Compound	Symmetry	Functional	Calculated direct gap Eg^dir [eV]	Calculated Eg^SOC [eV]
FrSbPo2	R-3m, no. 166	HSE	0.93	0.00